Calculated properties

the CsCl-type IrAl(110) / 4 atomic planes of rock-salt TiN(001) / CsCl-type IrAl(110) junction (listed from the bottom up, matched at 7:10:7 surface cells, strained by up to 0.6%, each crystal's close-packed rows turned from the last one's by 9° then 9°) was studied in r²SCAN (remark: this method missed its lab check; an idealized interface), where its Wa, TiN/overlying IrAl interface equals 1.51 J m-2.

the B20 CoSi(001) / 4 atomic planes of bcc Ta(110) / B20 CoSi(001) junction (listed from the bottom up, matched at 5:12:5 surface cells, strained by up to 3.2%, each crystal's close-packed rows turned from the last one's by 8° then 8°) was studied in RPBE (remark: the same calculation in r2SCAN missed its lab check; an idealized interface), where its work of adhesion (between the lower CoSi and the Ta) equals 3.39 J/m².

the MnP-type NiSi(010)–rock-salt TaN(111)–MnP-type NiSi(010) trilayer with 7 atomic planes of N-terminated TaN (listed from the bottom up, matched at 3:10:3 surface cells, strained by up to 2.3%, each crystal's close-packed rows turned from the last one's by 7° then 7°) was studied in PBEsol (remark: the same calculation in r2SCAN missed its lab check; an idealized interface; a layer is distorted or partly rebuilt; counted to the lower form of the bare face), where its work of adhesion between the lower NiSi and the TaN equals 1.78 J m-2.

the N-terminated rock-salt TaN(111) / Si-terminated fluorite CoSi2(111) junction (listed from the bottom up, matched at 13:9 surface cells, strained by up to 0.3%, each crystal's close-packed rows turned from the last one's by 14°) was studied in RPBE (remark: the same calculation in r2SCAN missed its lab check; an idealized interface; a layer is distorted or partly rebuilt; counted to the lower form of the bare face), where its work of adhesion (WoA) at the bottom TaN/top CoSi2 interface equals 0.71 J m-2.